1. single Co atom on free-standing graphene with a C monovacancy: rev-vdW-DF2 on r2SCAN+rVV10 geometries (remark: the same calculation in r2SCAN+rVV10 missed its lab check) binding energy (at its deepest site, against the free atom, positive if bound) 7.58 eV, energy relative to the free atom (at the transition state for passing through) -4.93 eV, energy relative to an adatom on the pristine sheet (at its deepest site) -6.80 eV, energy relative to an adatom on the pristine sheet (at the transition state for passing through) -4.15 eV
2. wurtzite GaN (P63mc), F_i, atoms exchanged with reservoirs of the pure elements: HSE06 (remark: a lower state may be missing; not checked against measurements) formation energy with Fermi level in mid gap 0.51 eV, most stable charge with Fermi level in mid gap -1 e, formation energy with Fermi level at valence band top (charge +1) 0.67 eV, formation energy with Fermi level at valence band top (charge -1) 2.12 eV
3. one Mo atom on free-standing monolayer 1H-MoS2 with O substituting both S atoms of one column: rev-vdW-DF2 on r2SCAN+rVV10 geometries (remark: the same calculation in r2SCAN+rVV10 missed its lab check) binding energy (at its deepest site, against the free atom, positive if bound) 3.63 eV, energy relative to the free atom (at the transition state for passing through) -0.13 eV, energy relative to an adatom on the pristine sheet (at its deepest site) -1.92 eV, energy relative to an adatom on the pristine sheet (at the transition state for passing through) 1.58 eV
4. hydrogenated a-SiC containing 42 atom % H (Si40C44H60 supercell), reaction Si-H + HF → Si-F + H2 of one molecule with one Si-H bond, one typical 1.49 Å Si–H bond, bonded neighbours: 2 H and 2 C for the target Si, 1 Si for the outgoing H: r2SCAN+rVV10 (remark: not checked against measurements; the glass is a bond-switching model) energy of the molecule beside the bond before it reacts (relative to the free gas and the empty glass) -0.43 eV
5. hydroxylated monoclinic HfO2 (-111) surface with 2.3 terminal OH/nm² and 2.3 bridging OH/nm², etch step *Hf + *OH + HF(g) + H2O(g) → *Hf-F + H2O(g) + H2O(g) (HF turning OH into H2O, with H2O as the proton's relay), surface unit cell of 1.31 nm²: RPBE//r2SCAN+rVV10 (remark: not checked against measurements; a better way to the gas may need less) desorption energy of both gaseous products 1.08 eV
6. interstitial H near the interface of nitrided SiO2 on 4H-SiC(11-20), 1.5 Å into the 4H-SiC from interface 2, bonded to 1 N at charge +1, bonded to 2 Si at charge -1: TASK (remark: one site in one model; a metastable level in HSE06; its depth differs with its charge; the same calculation in HSE06 missed its lab check) transition level above valence band of 4H-SiC (0/-1) 1.71 eV
7. surface decomposition of SiCl4* to SiCl3* + Cl* on the Si termination of tetragonal-phase WSi2(112): optB88-vdW//rev-vdW-DF2 (remark: the same calculation in rev-vdW-DF2 missed its lab check; the saddle is mainly another motion than the bond's breaking) activation barrier from the adsorbed reactant 0.43 eV, energy of the transition state relative to the gas-phase reactant -0.08 eV
8. amorphous In-Ga mixed oxide with a molar In-to-Ga ratio of 1:1, O atom (bonded to 4 In; 3.72 Å from the defect) (the higher in coupling of 2 such) at interstitial H (charge -1; as a hydroxyl; nearest metals In at 2.7 Å, In at 2.7 Å, Ga at 2.9 Å, In at 3.0 Å and In at 3.0 Å): r²SCAN (remark: such values missed their lab check; a learned potential made the glass; metals trap two of the electrons, and in HSE06 such forms are almost never as stable as charge +1) quadrupole coupling C_Q of ¹⁷O -1.15 MHz, field-gradient asymmetry η 0.60
9. am-SiO2 with a surface OH concentration of 4.1 per nm², Ga atom (in a molecule with no bond to the surface; bonded to 3 C) of intact adsorbed GaMe3, surface concentration Γ = 0.69 nm⁻²: r2SCAN ΔSCF on r2SCAN+rVV10 geometries (remark: its lab check passed, but had no case like this; one small patch, and a learned potential made the glass; the surface is metastable, as it has a lower form; its calibration, in a metal, may not carry over) core-level Ga 2p3/2 binding energy (from the vacuum level of the adsorbate-free surface, calibrated to one measured line) 1122.25 eV
10. Si(CH3)(OC(CH3)(CHC(CH3)(O))) on Ir(111): r2SCAN+rVV10//rev-vdW-DF2 (remark: the same calculation in rev-vdW-DF2 missed its lab check) formation energy (against CH4(g), SiH4(g), H2O(g) and H2(g)) 2.00 eV
11. ZnO(11-20) with an amorphous Al2O3 overlayer, Al atom (bonded to 5 O at 1.80 to 2.03 Å; 1.0 Å into the amorphous Al2O3 from the interface) in a stack: PBEsol ΔSCF on HSE06 geometries (remark: atoms' shifts narrowly missed their lab check; one small model of the interface; the frozen core made Al's shifts 12% off in test molecules) core-level Al 2p binding-energy shift (relative to the mean line inside the amorphous Al2O3) -0.30 eV, initial-state part of the Al 2p shift (relative to the mean line inside the amorphous Al2O3) -0.12 eV, final-state (screening) part of the Al 2p shift (relative to the mean line inside the amorphous Al2O3) -0.18 eV
12. hydroxyl-covered (0001) face of alpha-Al2O3 bearing 15.3 bridged OH groups per square nanometre, Cl atom (bonded to In; accepting an H bond from O; one of 3 alike) of intact adsorbed InCl3, surface concentration Γ = 0.73 nm⁻²: r2SCAN ΔSCF on r2SCAN+rVV10 geometries (remark: not checked against measurements) core-level Cl 2p3/2 binding-energy shift (relative to Cl bonded to In in gaseous InCl3) -3.47 eV, initial-state part of the Cl 2p3/2 shift (relative to Cl bonded to In in gaseous InCl3) -2.62 eV, final-state (screening) part of the Cl 2p3/2 shift (relative to Cl bonded to In in gaseous InCl3) -0.85 eV